According to HSEsol, the (100) surface of SrAuCuGe2 (I-4m2) (4.3 Å film) has a N(E) within ~0.2 eV of EF of 0.542 states/eV per atom.
According to PET-OMat-S (machine-learned potential), V2Mo3Cr4 (P-3m1) has an atomic volume of 13.4 Å³ per atom.
According to SCAN+rVV10, a neutral Mg monovacancy in a sheet of MgSn3O4 (pure-element reservoirs, 32-atom supercell) (remark: doubtful: it includes the strain energy of another functional's geometry) has a formation energy of 5.27 eV.
At the DFT (PBEsol) level, ordered BaS0.8Te0.2 (I4/m) shows a computed bandgap energy of 1.72 eV.
At the DFT-LDA level, Bi2CuO4 (I4/mmm) shows a N(E) within ~0.2 eV of EF of 0.353 states/eV per atom.
At the HSE06 hybrid DFT level, a Cd-for-Ag substitution in Ca4AuAg2 (R-3m) (1 out of 8) shows a substitution energy of 0.10 eV.
According to BEEF-vdW, MgAu2Bi (P4/mmm) (remark: doubtful: it includes the strain energy of another functional's geometry) has a formation energy from the elements of -0.27 eV per atom.
At the PBEsol+SOC level, RhPtNi2(110) surface (P4mm) (3.8-Å-thick slab) shows a γ_surf of 2.48 J/m^2.
According to HSE06 hybrid DFT, a neutral Si vacancy in TaWSi (Pnma) (24-atom cell, from the pure elements) (remark: doubtful: it includes the strain energy of another functional's geometry) has a formation energy of 2.53 eV.
At the HSE06 hybrid DFT level, the (001) surface of Ta5Nb6Pd (Immm) (20.6 Å film) (remark: doubtful: it includes the strain energy of another functional's geometry) shows a γ_surf of 2.76 J/m^2.
According to TM, a neutral O vacancy (next to 1 Ir) in Sc2IrInO8 (Cmmm) (24-atom cell, from the pure elements) (remark: doubtful: it includes the strain energy of another functional's geometry) has a formation energy of 2.14 eV.
At the r2SCAN meta-GGA level, a Cl-for-Se substitution in Zr2Se (P63/mmc) (1 out of 8) shows a N(E) within ~0.4 eV of EF of 0.654 states/eV per atom.
According to HSE03, a Se-for-Te substitution (site 1 of 2) in Y6PtTe3S2 (C2/m) (1 out of 12) has a N(E) within ~0.4 eV of EF of 0.370 states/eV per atom.
According to OFR2, a Cd-for-Sn substitution in PtPd9Sn2 (P4/mmm) (1 out of 4) (remark: doubtful: it includes the strain energy of another functional's geometry) has a substitution energy of 0.74 eV.
According to HSE06 hybrid DFT, B substituting for N (site 3 of 3) in Sc4HfN5 (Immm) (20% B) has a N(E) within ~0.4 eV of EF of 0.200 states/eV per atom.
According to DFT (PBEsol), InGa3P2As2(010) surface (Cm) (6.0-Å-thick slab) has a computed bandgap energy of 0.30 eV.
According to HSE06 hybrid DFT, bcc Nb has a N(E) within ~0.4 eV of EF of 1.234 states/eV per atom.
At the BLYP level, Au4Cu5Zn(010) surface (C2/m) (3.9-Å-thick slab) shows a N(E) within ~0.2 eV of EF of 0.362 states/eV per atom.
At the PBEsol+U level, NiWO4(001) surface (P21/c) (7.5-Å-thick slab) (remark: doubtful: the cell's symmetry or starting geometry may have kept it from a lower structure) shows an EA of 4.76 eV.
According to r2SCAN meta-GGA, a neutral Zr-on-Pd antisite in ZrPd2 (I4/mmm) (27-atom cell, Zr-rich) has a formation energy of 0.40 eV.
According to DFT (PBEsol), Mo4AlGeC2 (P-6m2) has a N(E) within ~0.4 eV of EF of 0.590 states/eV per atom.
At the r2SCAN+SOC level, a neutral Nb monovacancy (site 3 of 3) in TaNb2C3 (C2/m) (pure-element reservoirs, 36-atom supercell) shows a formation energy of 4.09 eV.
At the r2SCAN+SOC level, Sn substituting for Al (6-fold site) in Y3Ag2Al7 (C2/m) (1 in 21) shows a N(E) within ~0.4 eV of EF of 0.315 states/eV per atom.
At the DFT (PBEsol) level, Ta4FePt (P4/mcc) shows a formation energy from the elements of -0.31 eV per atom.